Computed values

At the r²SCAN level, interstitial C at the coincidence interface of C54 TiSi2(001) with N-terminated TiN(111) (one solute atom per 1.38 nm², matched at 7:19 surface cells, rotated by 4.2°, TiN strained by -3.1% and -3.6%, with a the shortest axis and c the longest) (remark: not checked against measurements; an idealized interface, with no sites tried inside the TiN; may depend strongly on the coverage; the host has moments that may be an artifact; the conductor would break within itself first; the fracture surfaces are metastable) shows a fracture-surface segregation energy of an interstitial solute relative to bulk TiSi2, solute on the TiSi2 side (negative if bound) of -2.45 eV.